Simulation summary

compound	symmetry	functional	remark	result
ordered PtI₁.₂₅Br₀.₇₅	P1	PBEsol	-	formation energy from the elements -0.34 eV/atom
HgPb3STe3	R3m	rev-vdW-DF2	-	volume per atom 41.6 Å^3/atom
ordered Sc₀.₅Al₀.₅N	P4/nmm	LDA	-	volume per atom 9.6 Å^3/atom
ZnZrF₆	R3̄	SevenNet-l3i5 (machine-learned potential)	doubtful	volume per atom 17.1 Å^3/atom